Calculated properties

compound; symmetry; method; result
PbO (plumbous oxide); Pmn2_1, No. 31; r2SCAN+rVV10; "mean on-site interatomic force constant (IFC) for Pb 137 N/m; mean on-site interatomic force constant (IFC) for O 108 N/m"
RbNaPb2As2; P3m1; r2SCAN+rVV10; "mean on-site interatomic force constant (IFC) for Rb 32 N/m; mean on-site interatomic force constant (IFC) for Na 25 N/m; mean on-site interatomic force constant (IFC) for Pb 95 N/m; mean on-site interatomic force constant (IFC) for As 98 N/m"
BaTaF7; Pa-3; DFT (r2SCAN); "mean on-site interatomic force constant (IFC) for Ba 84 N/m; mean on-site interatomic force constant (IFC) for Ta 725 N/m; mean on-site interatomic force constant (IFC) for F 147 N/m"
Sr2AlNbO6 (strontium aluminum niobate); Fm-3m, No. 225; DFT (r2SCAN); "mean on-site interatomic force constant (IFC) for Sr 107 N/m; mean on-site interatomic force constant (IFC) for Al 283 N/m; mean on-site interatomic force constant (IFC) for Nb 528 N/m; mean on-site interatomic force constant (IFC) for O 210 N/m"
KLi4NbO5; P-1, No. 2; DFT (r2SCAN); "mean on-site interatomic force constant (IFC) for K 43 N/m; mean on-site interatomic force constant (IFC) for Li 90 N/m; mean on-site interatomic force constant (IFC) for Nb 565 N/m; mean on-site interatomic force constant (IFC) for O 196 N/m"
NiCo5S8; F-43m, No. 216; DFT (r2SCAN); "mean on-site interatomic force constant (IFC) for Ni 142 N/m; mean on-site interatomic force constant (IFC) for Co 210 N/m; mean on-site interatomic force constant (IFC) for S 177 N/m"
Na2Pt(OH)6; P-3; r2SCAN+rVV10; "mean on-site interatomic force constant (IFC) for Na 68 N/m; mean on-site interatomic force constant (IFC) for Pt 755 N/m; mean on-site interatomic force constant (IFC) for O 394 N/m; mean on-site interatomic force constant (IFC) for H 265 N/m"
L-Mg2NF; -; DFT (r2SCAN); "mean on-site interatomic force constant (IFC) for Mg 170 N/m; mean on-site interatomic force constant (IFC) for N 232 N/m; mean on-site interatomic force constant (IFC) for F 82 N/m"
beta-potassium bismuth disulfide; -; r2SCAN+rVV10; "mean on-site interatomic force constant (IFC) for K 39 N/m; mean on-site interatomic force constant (IFC) for Bi 92 N/m; mean on-site interatomic force constant (IFC) for S 73 N/m"
Mn3PdO8; R-3m, No. 166; r2SCAN+U+rVV10; "mean on-site interatomic force constant (IFC) for Mn 437 N/m; mean on-site interatomic force constant (IFC) for Pd 646 N/m; mean on-site interatomic force constant (IFC) for O 249 N/m"
CdZnSeS; P3m1, No. 156; DFT (r2SCAN); "mean on-site interatomic force constant (IFC) for Cd 109 N/m; mean on-site interatomic force constant (IFC) for Zn 78 N/m; mean on-site interatomic force constant (IFC) for Se 141 N/m; mean on-site interatomic force constant (IFC) for S 114 N/m"
Al2S3; I41/amd; DFT (r2SCAN); "mean on-site interatomic force constant (IFC) for Al 158 N/m; mean on-site interatomic force constant (IFC) for S 157 N/m"
Cs2GeCl6 (caesium hexachlorogermanate); Fm-3m, No. 225; r2SCAN+rVV10; "mean on-site interatomic force constant (IFC) for Cs 33 N/m; mean on-site interatomic force constant (IFC) for Ge 213 N/m; mean on-site interatomic force constant (IFC) for Cl 76 N/m"
Cr2SiO4 (chromous orthosilicate); Fddd, No. 70; r2SCAN+U; "mean on-site interatomic force constant (IFC) for Cr 205 N/m; mean on-site interatomic force constant (IFC) for Si 715 N/m; mean on-site interatomic force constant (IFC) for O 298 N/m"
AlSnSbO6; P-31c, No. 163; DFT (r2SCAN); "mean on-site interatomic force constant (IFC) for Al 320 N/m; mean on-site interatomic force constant (IFC) for Sn 358 N/m; mean on-site interatomic force constant (IFC) for Sb 643 N/m; mean on-site interatomic force constant (IFC) for O 263 N/m"
CsTi2Cl7; P2_1/m, No. 11; r2SCAN+U+rVV10; "mean on-site interatomic force constant (IFC) for Cs 24 N/m; mean on-site interatomic force constant (IFC) for Ti 192 N/m; mean on-site interatomic force constant (IFC) for Cl 82 N/m"